1. tetragonal Ga1 In1 N2 in P4/mmm: DFT (PBEsol) elastic constant C44 140.7 GPa, Poisson's ratio (Hill average) 0.251, longitudinal speed of sound in a polycrystal 6.622 km/s, transverse speed of sound in a polycrystal 3.819 km/s, elastic Debye temperature 561.0 K